Simulation summary

tetragonal GaGeSbS4 (I-4m2, #119) by DFT (PBE) → density of states within about 0.2 eV of the Fermi level 0.185 states/eV per atom
TiMn2 (P63/mmc) by DFT (PBE) → density of states within about 0.4 eV of the Fermi level 1.271 states/eV per atom